Calculated properties

* gaseous WF5(NH2), name: amidopentafluorotungsten: ωB97X-D3(BJ) ZPE correction 1.049 eV